Computed values

Compound	Space group	System	Functional	Remark	Result
monoclinic YGa3 intermetallic	C2/m	neutral He_i, supercell of 36 atoms	r²SCAN	-	DOS near EF (about ±0.4 eV) 0.294 states/eV per atom
monoclinic ordered GeSb2Se1.5Te2.5	Cm	Bi_Te (site 5 of 5), 1 of 15 replaced	r2SCAN+rVV10	-	a 7.181 Å; cell parameter along the b axis 4.162 Å; lattice constant c 27.29 Å; average distance from the impurity site to the 6 nearest atoms 3.111 Å; per-atom volume change ΔV/V0 -0.424 %
trigonal RbGeSbBr6	P312	-	DD-RSH-CAM	-	calculated largest eigenvalue gap in the neighborhood of the Fermi level 4.279 eV; calculated E_gap (HOMO-LUMO) 4.279 eV
triclinic ordered SbTeSe0.75S0.25	P1	-	GGA-PBEsol	-	bulk modulus B0 22 GPa
cubic cesium neptunium bromide Cs2NpBr6(1 1 1)	Fm-3m	film thickness 19.0 Å	GGA-PBEsol	doubtful: the run may have ended in a false, metastable or unconverged electronic or spin state	ionization potential (IP) 4.9 eV
rhombohedral chromium nitride Cr3N2(0001)	R-3c	film thickness 4.7 Å	GGA-PBEsol	-	surface energy γ 2.2 J/m^2
MgZnGa4O8	R3m	neutral Ga vacancy (6-fold site), 56-atom cell	r²SCAN	doubtful	calculated E_gap (HOMO-LUMO) 0.082 eV
Heusler FeCo2Ga	-	Si_Co, 1 of 16 replaced	GGA-PBEsol	-	DOS near EF (about ±0.4 eV) 0.627 states/eV per atom; spin polarisation in the vicinity of the Fermi level -35.71 %; total spin magnetic moment of the cell 40.08 μB; largest local spin magnetic moment μ_spin 2.798 μB
tetragonal Al2GeTe(1 1 0)	I-42d	film thickness 6.3 Å	PBEsol+D3	doubtful	WF 4.9 eV
monoclinic manganese chromium oxide Mn4CrO8	C2/m	-	r²SCAN	not the ground state	a 10.26 Å; cell parameter along the b axis 5.733 Å; lattice constant c 6.038 Å
orthorhombic ordered Mg0.5Cd0.5S0.5Se0.5(0 1 0)	Pmc21	film thickness 7.2 Å	PBEsol+D3	doubtful: it includes the strain energy of another functional's geometry	surface energy γ 0.6 J/m^2
tetragonal MnFe3CoNi intermetallic	P4mm	(1 1 0) slab, film thickness 3.5 Å	r²SCAN	-	DOS near EF (about ±0.2 eV) 0.717 states/eV per atom; largest local spin magnetic moment μ_spin 3.901 μB
rhombohedral scandium nickel iodide Sc7NiI12	R-3	neutral I_i, supercell of 40 atoms	HSE	doubtful	calculated largest eigenvalue gap in the neighborhood of the Fermi level 0.488 eV; calculated E_gap (HOMO-LUMO) 0.488 eV
Sc6RhAs2	P-62m	-	GGA-PBEsol	without LO-TO splitting	highest Γ-point phonon frequency 281 cm⁻¹
tetragonal SmOBr(1 0 0)	P4/nmm	film thickness 3.9 Å	r²SCAN	-	largest local spin magnetic moment μ_spin 4.915 μB
SrLaAgSTe2	Cmcm	(010) surface, 21.6 Å film	HISS	-	calculated minimum direct energy gap 2.040 eV